Computed values

formula	space group	system	method	remark	result
MgO	Fm-3m	B on Mg's site next to a vacancy of Mg, charge -1, Cs symmetry	HSE06 at r2SCAN's lattice	-	average distance between the defect B atom and 2 neighboring O atoms 1.383 Å
a-InGaZnO$_{4}$ (6.9 OH/nm²)	-	band of the C-C stretch of CH3 bonded to C (one mode per cell) at the reacting site after the step O-H* + ZnEt2 → O-ZnEt* + C2H6, 1.2 nm² surface cell	PBEsol	not checked against measurements; one small patch, and a learned potential made the glass; the product may have lower forms; rough, from few k-points	infrared intensity per cell, sum of the two in-plane polarizations 4.7 km/mol
C2 on CHC-precovered Rh(111) (3.0 CHC/nm²)	-	supercell area of 1.01 nm²	rev-vdW-DF2	-	d$_{min}$(C–Rh), adsorbate C to surface Rh 1.99 Å; d(C–C) in the adsorbate 1.37 Å
La$_{2}$Si$_{2}$O$_{7}$ glass	-	reaction Si-O + HF → Si-F + H-O of one molecule with one Si-O bond, local environment of one typical 1.66 Å bond before the molecule approaches: 4 O around the attacked Si, 2 Si around the departing O, with a 118° bond angle at the latter	r2SCAN+rVV10	a learned potential made the glass	partial charge of the attacked silicon from Bader analysis 3.21 e; QTAIM charge of the leaving O atom -1.65 e
As-vacancy defect close to the Al$_{2}$O$_{3}$-on-GaAs(001) interface (GaAs termination: Ga)	-	1.7 Å deep in GaAs, measured from interface 1 (upper cation-terminated (001) face of GaAs against Al$_{2}$O$_{3}$), 4 Ga neighbours	HSE06	one site in one model; the defect moves or rebonds away from this site; this method missed its lab check	isotropic As-75 hyperfine coupling constant of the atom with the largest spin density, charge state -2 188.0 MHz
Si-O bond breaking by NH$_{2}$O⁻(aq) in SiO$_{2}$ modeled as a Si(OSiH$_{3}$)$_{3}$-OH cluster	-	associative attack at 1 molar etchant, with 3 more water molecules included explicitly	ωB97M-V/SMD//B3LYP-D4	this method missed its lab check; the change with temperature is unreliable	Gibbs free energy barrier at 80 °C (largest rise from the reactants or any preceding minimum) 85.3 kJ mol⁻¹; base-10 logarithm of the per-bond Eyring rate in s⁻¹ at 80 °C and an etchant concentration of 1 mol L⁻¹ 0.2
ferroelectric orthorhombic hafnium oxide	-	defect pair of Al incorporated on the Hf sublattice and H at an interstitial site, charge +1, spin 1/2, about C1 symmetry, nucleus: O with 3 Hf at 2.08 to 2.20 Å and 1 O at 2.29 Å, 2.29 Å from the atom with the most spin	HSE06	a lower, rearranged state exists; the electron may be partly the host's own	¹⁷O principal hyperfine coupling constant (smallest in magnitude) 0.49 MHz; ¹⁷O A-tensor eigenvalue of intermediate magnitude 1.59 MHz; ¹⁷O principal hyperfine coupling constant (largest in magnitude) -158 MHz; core-polarization contribution to the ¹⁷O isotropic hyperfine coupling constant 45.5 MHz
Mo atom inserted into amorphous Y$_{2}$O$_{3}$	-	ground-state site in each structural model, averaged over models	HSE06 on r2SCAN geometries	not checked against measurements; a learned potential made the glass	trap level E$_{t}$ − E$_{v}$ (+6/+5) 1.72 eV; trap level E$_{t}$ − E$_{v}$ (+5/+4) 1.90 eV; trap level E$_{t}$ − E$_{v}$ (+4/+3) 2.78 eV
the aqueous equilibrium [Pt(OH)4(H2O)2] + C2H5NO2 ⇌ [Pt(C2H4NO2)(OH)3(H2O)] + 2 H2O	-	ligand, in any protonation state: glycinate	ωB97M-V/SMD//B3LYP-D4 with 12 explicit outer waters	not checked against measurements, and ωB97M-V/SMD's mean absolute error on binding constants is 2.5 log units	decimal logarithm of the equilibrium constant K at 25 °C 11.8; standard reaction free energy ΔG° at 25 °C -67.1 kJ mol⁻¹
amorphous Si$_{3}$N$_{4}$ surface terminated with 4.3 NH$_{2}$ and 4.3 NH groups per nm²	-	band of the symmetric Si-C stretch of CH3 bonded to Si (one mode per cell) at the reacting site after the step N-H* + SiMe3(NMe2) → N-SiMe3* + HNMe2, 1.2 nm² surface cell	PBEsol	one small patch, and a learned potential made the glass; the product may have lower forms	average length of the stretching bonds 1.878 Å
hydroxyl-terminated bixbyite In$_{2}$O$_{3}$(111) with 3.4 bridging OH groups per square nanometer	-	surface In atom (bonded to 5 O, and to O of the adsorbate; 1.4 Å below the adsorbate-free surface's top heavy atom; one of 2 alike) beside the adsorbed product of the step OH* + EtOH → OEt* + H2O, coverage 0.56 × 10¹⁴ cm⁻²	HSE06 ΔSCF on r2SCAN+rVV10 geometries	the product may have lower forms	ΔBE(In 3d5/2) vs. the substrate peak 0.19 eV
clean Re(0001) single-crystal surface	-	ordered monolayer of the phosphonic acid C4H11O3P (R-PO(OH)2 → RPO3H* + ½ H2, R = butyl), coverage 3.81 molecules nm⁻², 1 per surface cell	optB88-vdW on rev-vdW-DF2 geometries	not checked against measurements; noisy by about 0.05 eV	work function of the surface without the monolayer 5.27 eV
aqueous reaction of H$_{3}$PO$_{4}$ with Si(NH$_{2}$)$_{3}$–NH$_{2}$ (a molecular model of silicon nitride) to cleave the Si–N linkage	-	1 extra explicit H2O, 1 M etchant, associative mechanism	ωB97M-V/SMD//B3LYP-D4	this method missed its lab check; ωB97M-V's Si-N barriers are far below those from measured etch rates	in vacuo electronic energy contribution to the free energy of activation at 25 °C -17.5 kJ mol⁻¹; implicit-solvent correction to the activation free energy at 25 °C 80.2 kJ mol⁻¹; ZPE correction to the activation free energy at 25 °C -17.8 kJ mol⁻¹; ΔH$_{therm}$ contribution to ΔG‡(25 °C) 5.9 kJ mol⁻¹; −TΔS‡ at 25 °C -13.1 kJ mol⁻¹
ordered In$_{0.25}$Al$_{0.75}$P	P-43m	Ag at an interstitial site, chemically ordered alloy	HSE06	a lower state may be missing; this method missed its lab check	highest stable defect charge state 1 e
4H-silicon carbide	-	H at an interstitial site, 4H, q = -1	HSE06 (partly with r2SCAN force constants) + T-matrix	not checked against measurements; the defect's scattering is probably a little low; a charged defect's resonance can depend on the cell's size	lowest phonon scattering resonance frequency (sharp or broad) from phase-shift analysis 7.3 THz
subsurface nitrogen occupying an interstitial position in Si-terminated NbSi$_{2}$(10-12)	-	4.9 N/nm² adlayer (5 per cell), weakest-bound atom placed in its most stable position 2.15 to 4.3 Å beneath the surface, all others adsorbed	rev-vdW-DF2	this method missed its lab check on pure metals	energy relative to the N adatom 1.54 eV
thermal ALD of Pt on Pt(111) from Pt(CH3)2(cod), then O2	-	doses: 10 Pa for 2 s then 100 Pa for 10 s, with 5 s purges, cod: 1,5-cyclooctadiene	a mean-field microkinetic model on rev-vdW-DF2 (worse than guessing on published processes)	this model missed its lab check; the precursor already loosens a ligand as it lands; the model has no sink for the precursor's carbon, so any that stays limits growth; no sign that the precursor is stable; rests on which adsorbates are assumed to crowd each other; the precursor may go on decomposing, so the real window may end far lower; the film may be impure	upper temperature limit of the ALD window (scanned from 50 to 400 °C) 400 °C
monoclinic (P21/c) ZrO2 with Al on 6.25% of the cation sites, Si on 3.12% of the cation sites and compensating vacancies on 1.56% of the O sites	-	stress-free, one quasi-random Zr29Al2SiO63 cell	HSE06 on r2SCAN+rVV10 geometries	not checked against measurements; the monoclinic phase is strongly distorted	calculated electronic band gap (counting any defect levels) 5.31 eV
β-Ga2O3	C2/m	Sr on Ga's site, charge +2, spin 3/2, on the Ga site with 6 O at a mean 2.00 Å, about Cs symmetry, nucleus: O with 3 Ga at 1.92 to 2.07 Å, 5.18 Å from the atom with the most spin	HSE06	a lower, rearranged state exists; a state with opposed spins is lower; the ground state is unsure	isotropic part of the ¹⁷O hyperfine tensor -27.9 MHz; uniaxial hyperfine constant b of the oxygen-17 nucleus (A∥ = a + 2b) -23.4 MHz; ¹⁷O quadrupole coupling constant -3.22 MHz; EFG asymmetry (V$_{xx}$ − V$_{yy}$)/V$_{zz}$ 0.19; net unpaired spin inside the atomic Voronoi polyhedron 0.431 electrons; s-orbital spin population in the atom's PAW sphere 0.013 electrons
TiB2	P6/mmm	dissolved La, rich limits set by the pure elements or spontaneous vacancies, ignoring other compounds	optB86b-vdW on r2SCAN geometries	the same calculation in r2SCAN missed its lab check; may not be converged with the cell's size; this route is in doubt	equilibrium activation energy for diffusion by the Ti vacancy mechanism, relative to its most stable site (Ti-rich limit) 10.65 eV; activation energy for Ti-vacancy-mediated diffusion at equilibrium under B-rich conditions, referenced to the most stable site 7.36 eV
bare Ge(001)-2×1 surface	-	reaction SnH4(g) → SnH3* + H* (dissociative adsorption; SnH3 goes to the Ge atom and H to the Sn atom) at neighbouring atoms of two dimers in one row (bare Ge and bare Sn), 2.56 nm² supercell	transition-state theory on RPBE//r2SCAN+rVV10	r2SCAN+rVV10 missed its lab check on barriers; a barrierless path may exist; a lower path may exist; may be too high, as neighbouring dimers tilt alike at a saddle	log10 r (r in s⁻¹ per free site), from the gas phase at 1 Torr and 300 °C -6.1; log10 r (r in s⁻¹ per free site), from the gas phase at 1 Torr and 400 °C -4.8; log10 r (r in s⁻¹ per free site), from the gas phase at 1 Torr and 500 °C -3.8
Ir (iridium)	Fm-3m	pair of hydrogen and nitrogen interstitials, 108-site cell, pair separation 2.08 Å, 2 common host neighbours, H with 4 and N with 4 Ir neighbours	RPBE on rescaled r2SCAN geometries	not checked against measurements	E$_{b}$ (positive if bound) -0.283 eV
AlN (aluminum nitride)	-	defect pair of Y incorporated on the Al sublattice and the N self-interstitial, charge +1, spin 1, about C1 symmetry, nucleus: Al with 4 N at 1.84 to 1.88 Å, 2.75 Å from the atom with the most spin	r2SCAN on HSE06 geometries	the isotropic part lacks core polarization	isotropic component of the aluminum-27 hyperfine interaction 29.7 MHz; ²⁷Al dipolar hyperfine coupling b (A$_{∥}$ = a$_{iso}$ + 2b) 5.07 MHz
splitting of adsorbed SiF$_{4}$ into adsorbed SiF$_{3}$ and one F adatom on the Si-terminated (112) face of tetragonal WSi$_{2}$ precovered with fluorine at an areal density of 9.6 atoms/nm²	-	supercell area of 1.24 nm²	RPBE//rev-vdW-DF2	not checked against measurements; the surface itself rearranges; the layer rearranges into a higher form than its reference, and a lower one may exist; an adsorbed state may be short-lived; may include a further rebuilding of the surface	reaction energy relative to isolated adsorbed species, without coadsorbate interactions 1.33 eV
fluorinated α-Al2O3(0001), with 10.2 F per nm²	-	reaction Al* + 3 F* + 3 Hdmae(g) → Al vacancy + Al(dmae)3(g) + 3 HF(g) (dmae = 2-dimethylaminoethoxide) at a top Al atom (originally bonded to 3 F and 3 O), in a rebuilt form of the surface, 1.37 nm² cell	r2SCAN+rVV10	this method missed its lab check on which materials etch; the surface has many rebuilt forms, and lower ones may exist	overall reaction energy per atom removed 4.57 eV
amorphous multicomponent oxide with In, Ga and Zn cations in a mole ratio of 2:1:1	-	O atom (neighbours Ga at 1.90 Å (which has 4 O), In at 2.11 Å (5 O), In at 2.21 Å (6 O), Zn at 2.25 Å (5 O); 3.72 Å from the defect) at an O vacancy (charge 0; the missing O was bonded to 2 In, 1 Ga and 1 Zn; nearest metals Ga at 2.2 Å, Zn at 2.2 Å, In at 2.3 Å, In at 2.6 Å and In at 3.0 Å)	r2SCAN with a full core hole	such values missed their lab check; a learned potential made the glass; includes a lasting rearrangement of the glass	O K-edge XAS onset shift vs. the same atom in the defect-free structure 0.38 eV; centre-of-gravity shift of the O K-edge absorption spectrum with respect to the same atom in the defect-free cell -0.11 eV
Si(100)-(2×1), with one OH and one H on each dimer, and every OH on the same side of the row	-	N atom (in a molecule with no bond to the surface; bonded to H, C and N; donating an H bond to O) of intact adsorbed 1,2,4-triazole, coverage 0.85 per nm²	HSE06 ΔSCF on r2SCAN+rVV10 geometries	not checked against measurements; the surface is metastable, as it has a lower form	core-level N 1s binding-energy shift (relative to N bonded to H, C and N in gaseous triazole) -1.73 eV
pristine (010) facet of Pnma NiSi (smallest lattice constant b)	-	C atom (bonded to N and 3 C) of intact adsorbed Ta(NtBu)(NEt2)3, coverage 0.44 × 10¹⁴ cm⁻²	r2SCAN ΔSCF on r2SCAN+rVV10 geometries	not checked against measurements; the thin slab distorts; the surface is metastable, as it has a lower form	initial-state part of the C 1s shift (relative to C bonded to N and 3 C in gaseous Ta(NtBu)(NEt2)3, after adding the adsorbate-free surface's work function) 1.64 eV
molybdenite (molybdenum disulfide)	P6$_{3}$/mmc	defect pair of F incorporated on the S sublattice and P incorporated on the S sublattice, polytype 2H, measured unit-cell dimensions, charge q = 0	r2SCAN	-	Mo QTAIM charge (single atom, 3.6 Å from the defect centre, higher-valued of 2 site types there) 1.31 e; mean Bader charge on 2 S atoms at 4.1 Å from the defect centre -0.63 e; mean Bader charge on 2 S atoms at 4.2 Å from the defect centre -0.64 e; QTAIM charge of a single S atom 4.7 Å away from the defect centre -0.63 e; mean Bader charge on 2 S atoms at 5.1 Å from the defect centre -0.61 e; QTAIM charge of a single S atom 5.2 Å away from the defect centre -0.64 e
gaseous InCl2(NEt2)	-	name: dichloro(diethylamido)indium	G0W0@ωB97X-D3(BJ)//ωB97X-D3(BJ)	not checked against measurements	binding energy of occupied level 2 counted down from the HOMO, degenerate levels counted once 11.2 eV; binding energy of occupied level 3 counted down from the HOMO, degenerate levels counted once 11.4 eV; binding energy of occupied level 4 counted down from the HOMO, degenerate levels counted once 11.9 eV; binding energy of occupied level 5 counted down from the HOMO, degenerate levels counted once 12.2 eV; binding energy of occupied level 6 counted down from the HOMO, degenerate levels counted once 12.6 eV; binding energy of occupied level 7 counted down from the HOMO, degenerate levels counted once 13.0 eV
phosphorus solute at the Σ7 CSL symmetric tilt boundary (321)[-111] in fcc copper	-	one solute per 0.96 nm² of GB, occupying the most loosely packed Cu site	r2SCAN	this method missed its lab check	impurity segregation energy with respect to the substitutional position in bulk Cu (negative = attractive) -0.04 eV
Re adatom on free-standing 1L 1H-MoSe$_{2}$ with a MoSe6 nanopore (one Mo and all six Se bonded to it absent)	-	-	r2SCAN+rVV10	this method missed its lab check; includes a lasting relaxation of the sheet; the empty opening is metastable	transition-state energy relative to the isolated atom, for passage through the sheet -6.71 eV; formation energy of the pass-through transition state, referenced to bulk Re 1.25 eV; energy difference between the penetration transition state and an adatom on the pristine sheet, positive if the transition state is higher -5.39 eV